First-principles data

Calculations on a N interstitial defect in 4H-CSi (4H polytype, charge +2, spin 1/2, about Cs symmetry, nucleus: C with 4 Si at 1.83 to 1.90 Å, 2.71 Å from the atom with the most spin, mean of 2 alike) with r2SCAN on HSE06 geometries (remark: in a test radical the isotropic part was over 25% off the all-electron value) yield a carbon-13 contact hyperfine coupling of 9.71 MHz and a ¹³C anisotropic hyperfine parameter b (A∥ = a + 2b) of 2.30 MHz.